Computed values

| Compound | Case | Method | Remark | Isotropic hyperfine interaction constant A_iso for ⁸⁷Sr [MHz] | b(⁸⁷Sr) (hyperfine convention A∥ = a + 2b) [MHz] |
|---|---|---|---|---|---|
| tetragonal TiSrO3 | titanium–oxygen divacancy, charge -1, spin 1/2, on the O site with 4 Sr and 2 Ti at a mean 2.49 Å, about C1 symmetry, nucleus: Sr with 11 O at 2.51 to 2.84 Å, 2.51 Å from the atom with the most spin | r2SCAN on HSE06 geometries | this charge is never the stable one; some of the distortion may be the host's own; the isotropic part lacks core polarization | 3.85 | -0.16 |